PBEsol run on antipolar orthorhombic (Pbca) ZrO2 with La on 12.5% of the cation sites, Ce on 6.25% of the cation sites and compensating vacancies on 3.12% of the O sites, stress-free, one quasi-random Zr26La4Ce2O62 cell (remark: not checked against measurements; the polar phase is strongly distorted; the antipolar phase is strongly distorted) finished: energy above the polar orthorhombic phase (Pca2_1) = 4.9 meV per formula unit
HSE06 on r2SCAN+rVV10 geometries run on oxygen-deficient antipolar Pbca HfO2 with cation fractions of 6.25% Gd and 3.12% Ce compensated by vacancies at 1.56% of the oxygen positions, fully relaxed, single Hf29Gd2CeO63 SQS (remark: not checked against measurements) finished: energy above the polar orthorhombic phase (Pca2_1) = -8.3 meV per formula unit
HSE06 on r2SCAN+rVV10 geometries run on Al,F-codoped t-ZrO2 (P42/nmc) with 12.5% Al on the cation sublattice and 6.25% F on the anion sublattice, fully relaxed, single Zr28Al4O60F4 SQS (remark: the same calculation in r2SCAN+rVV10 missed its lab check; the polar phase is strongly distorted; a more distorted form of the stress-free polar phase is lower) finished: energy above the polar orthorhombic phase (Pca2_1) = -23.6 meV per formula unit
r2SCAN run on antipolar orthorhombic (Pbca) ZrO2 with Ce on 12.5% of the cation sites, with the dopants clustered on neighbouring sites, stress-free, Zr28Ce4O64 cell (remark: not checked against measurements) finished: energy above the polar orthorhombic phase (Pca2_1) = -4.5 meV per formula unit
r2SCAN run on non-polar orthorhombic (Pbcn) HfO2 with La on 6.25% of the cation sites, Sc on 6.25% of the cation sites and compensating vacancies on 3.12% of the O sites, stress-free, one quasi-random Hf28La2Sc2O62 cell (remark: not checked against measurements) finished: energy above the polar orthorhombic phase (Pca2_1) = 33.7 meV per formula unit
r2SCAN run on P42/nmc-phase ZrO2 with 12.5% Gd and 6.25% Ge cation substitution, compensated by vacancies on 3.12% of the O sites, fully relaxed, single Zr26Gd4Ge2O62 SQS (remark: the same calculation in r2SCAN+rVV10 missed its lab check; the polar phase is strongly distorted) finished: energy above the polar orthorhombic phase (Pca2_1) = -45.8 meV per formula unit
r2SCAN run on P42/nmc tetragonal ZrO2, Lu on 18.8% of cation sites, compensating O vacancies on 4.69% of O sites, fully relaxed, single Zr26Lu6O61 SQS (remark: the same calculation in r2SCAN+rVV10 missed its lab check; the polar phase is strongly distorted; the tetragonal cell has distorted in this method; nearer to cubic than to tetragonal) finished: energy above the polar orthorhombic phase (Pca2_1) = -56.1 meV per formula unit
PBEsol run on Ga-doped antipolar orthorhombic Pbca ZrO2 with 12.5% Ga on the cation sites and 3.12% charge-compensating O vacancies on the O sites, fully relaxed, single Zr28Ga4O62 SQS (remark: not checked against measurements; the polar phase is strongly distorted) finished: energy above the polar orthorhombic phase (Pca2_1) = 26.0 meV per formula unit
HSE06 on r2SCAN+rVV10 geometries run on antipolar Pbca phase of ZrO2 with Gd and Nb substituted on 12.5% and 12.5% of the cation sites, respectively, fully relaxed, single Zr24Gd4Nb4O64 SQS (remark: not checked against measurements) finished: energy above the polar orthorhombic phase (Pca2_1) = 0.2 meV per formula unit
HSE06 on r2SCAN+rVV10 geometries run on antipolar Pbca phase of ZrO2 with Sc and Ta substituted on 6.25% and 6.25% of the cation sites, respectively, fully relaxed, single Zr28Sc2Ta2O64 SQS (remark: not checked against measurements) finished: energy above the polar orthorhombic phase (Pca2_1) = -6.2 meV per formula unit
r2SCAN run on non-polar orthorhombic (Pbcn) HfO2 with Sr on 6.25% of the cation sites and compensating vacancies on 3.12% of the O sites, with the dopants filling adjacent cation planes in turn, normal to the polar phase's b axis, stress-free, Hf30Sr2O62 cell (remark: not checked against measurements) finished: energy above the polar orthorhombic phase (Pca2_1) = 68.3 meV per formula unit
LDA run on antipolar Pbca phase of HfO2 with Al and Nb substituted on 12.5% and 12.5% of the cation sites, respectively, fully relaxed, single Hf24Al4Nb4O64 SQS (remark: not checked against measurements) finished: energy above the polar orthorhombic phase (Pca2_1) = 9.6 meV per formula unit